[MS-PBEl] Ca2VO3 (C2/m), neutral O vacancy (next to 3 Ca and 3 V), 48-atom cell, from the pure elements (remark: doubtful: it includes the strain energy of another functional's geometry): formation energy = 5.83 eV
[r2SCAN+SOC] Se3 Te2 Zn5 (R3m, #160), neutral Se antisite on the Te site (site 1 of 2), 40-atom cell, μi = μi(pure element) (remark: doubtful: it includes the strain energy of another functional's geometry): formation energy = -0.65 eV
[DFT-PBEsol] Mg1 Pd1 Pt4 Sb1 (P4/mmm, #123), neutral Sb antisite on the Pd site, 28-atom cell, μi = μi(pure element) (remark: doubtful): formation energy = 0.36 eV
[DFT-r2SCAN] La1 Ni1 Sb2 (P4/nmm, #129), neutral native Sb interstitial, 32-atom cell, μi = μi(pure element): formation energy = 2.34 eV
[OFR2] In1 Pt9 Ti2 (P4/mmm, #123), neutral Ti vacancy, 24-atom cell, μi = μi(pure element) (remark: doubtful: it includes the strain energy of another functional's geometry): formation energy = 4.46 eV
[DFT-r2SCAN] Al1 Co1 Ir1 Ti1 (P4mm, #99), neutral Co vacancy, 32-atom cell, μi = μi(pure element) (remark: doubtful: the cells may be in different spin or electronic states, so their differences needn't come from the stated change): formation energy = -0.21 eV
[DFT-r2SCAN] La4NiGa3 (Pmm2), neutral La vacancy (17-fold site), 32-atom cell, from the pure elements: formation energy = 2.54 eV
[mBEEF] KNaAl2Si2 (P4mm), neutral Na vacancy, 48-atom cell, from the pure elements (remark: doubtful: it includes the strain energy of another functional's geometry): formation energy = 0.92 eV
[DFT-HSE06] Pd2Se3 (R-3c), neutral Se-on-Pd antisite, 30-atom cell, Se-rich (remark: doubtful: it includes the strain energy of another functional's geometry): formation energy = 1.63 eV
[DFT-r2SCAN] Bi1 Sc2 Te1 (R3m, #160), neutral Te vacancy, 28-atom cell, μi = μi(pure element): formation energy = 4.05 eV
[PET-MAD-S 1.6 (machine-learned potential)] MgPt2In (I4/mmm), neutral Mg vacancy, 32-atom cell, from the pure elements: formation energy = 1.87 eV
[optB88-vdW] Ba5 Sr4 (I4/mmm, #139), neutral native Sr interstitial, in the barium-rich limit, using a cell of 27 atoms (remark: doubtful: it includes the strain energy of another functional's geometry): formation energy = 1.99 eV
[DFT-r2SCAN] F6 Mg1 Mn1 Rb2 (P4/mmm, #123), neutral Rb vacancy, 30-atom cell, μi = μi(pure element) (remark: not the ground state): formation energy = 3.88 eV
[DFT-PBEsol] AlB2-type BaGa2 (P6/mmm, #191), neutral interstitial H atom, in the barium-rich limit, using a cell of 24 atoms: formation energy = -0.42 eV
[DFT-r2SCAN] Ba3 Co4 Ge4 (I-43m, #217), neutral native Co interstitial, 33-atom cell, μi = μi(pure element) (remark: doubtful: a missing or small moment may come from starting with too little spin, or none): formation energy = 2.79 eV
[OFR2] C1 N5 Ta5 V1 (P3m1, #156), neutral C antisite on the N site (site 1 of 5), 48-atom cell, μi = μi(pure element) (remark: doubtful: it includes the strain energy of another functional's geometry): formation energy = 1.91 eV
[DFT-PBEsol] eta2-AlCu, neutral Cu vacancy (site 2 of 3), in the aluminum-rich limit, using a cell of 30 atoms: formation energy = 0.48 eV
[rVV10] Nb1 O4 V1 (P-6m2, #187), neutral Nb antisite on the vanadium site, 24-atom cell, μi = μi(pure element): formation energy = -1.01 eV
[DFT (LDA)] As2 Ga6 N1 P3 (Pm, #6), neutral P antisite on the As site (site 2 of 2), 24-atom cell, μi = μi(pure element) (remark: doubtful: it includes the strain energy of another functional's geometry): formation energy = -0.18 eV
[mBEEF] Al1 Cr8 Zr3 (P3m1, #156), neutral Zr vacancy (next to 12 Cr and 4 Zr), 36-atom cell, μi = μi(pure element) (remark: doubtful: it includes the strain energy of another functional's geometry): formation energy = 4.28 eV
[MS0] Al2 As1 Ga2 Sb3 (Cm, #8), neutral Sb vacancy (site 5 of 6), 48-atom cell, μi = μi(pure element) (remark: doubtful: it includes the strain energy of another functional's geometry): formation energy = 3.07 eV
[r2SCAN+D4] Au1 Cl3 Fr4 (Cmmm, #65), neutral Fr vacancy (next to 1 Au and 5 Cl), 32-atom cell, μi = μi(pure element): formation energy = 4.42 eV
[rev-vdW-DF2] Au2 Sn1 Sr1 Zn1 (I-4m2, #119), neutral Sn antisite on the Au site, 25-atom cell, μi = μi(pure element) (remark: doubtful: it includes the strain energy of another functional's geometry): formation energy = 0.40 eV
[PET-OMAD-S (machine-learned potential)] Sc2Rh6B (Fm-3m), neutral B interstitial, 36-atom cell, from the pure elements: formation energy = 0.32 eV